Computed values

| Formula | Symmetry | Case | Method | Result |
|---|---|---|---|---|
| Sn2Ag2YLa | #156 | (10-12) surface plane, Ag-terminated, with Sn beneath | r²SCAN | work function 3.6 eV |
| In3Cu3SiSe8 | #81 | (102) surface plane, In2Se3-terminated, with Cu beneath and, on the other side, InSe2-terminated, with CuSiSe beneath | r2SCAN+rVV10 | mean surface energy 0.66 J/m²; mean tensile surface stress averaged over directions 0.3 N/m |
| NiSc2GeSi | #12 | (001) surface plane, Sc-terminated, with Ge beneath | r²SCAN | surface energy 1.3 J/m2 |
| Ti2Te3Se | #6 | - | r2SCAN+rVV10 | exfoliation energy 21.2 meV/Å²; exfoliation energy 84 meV/atom; layer states at Fermi level 0.38 per eV per atom; layer step in vacuum level 0.03 eV; layer thickness between outermost nuclei 3.50 Å |